First-principles data

## Zn2SnGeO6 [R3]
DFT-PBEsol results
bulk modulus: 158 GPa

## MnCoFe4O8 [F-43m]
rigid-ion Morse (force field) results
bulk modulus: 171 GPa

## In9AlGa2N12 [P31m]
GFN1-xTB (tight binding) results
bulk modulus: 81 GPa

## PtAuSn3Ge5 [P1]
PET-OMat-S (machine-learned potential) results
bulk modulus: 61 GPa

## Sc2In2AlGaN6 [Pm]
MACE-MPA-0+D3(BJ) (machine-learned potential) results
bulk modulus: 214 GPa

## Sn2Si3Ge5 [Imm2]
GFN1-xTB (tight binding) results
bulk modulus: 71 GPa

## MgCdZnO3 [P-3m1]
DFT-PBE results
bulk modulus: 145 GPa

## MgZnCd4O6 [Cm]
SevenNet-l3i5 (machine-learned potential) results
bulk modulus: 103 GPa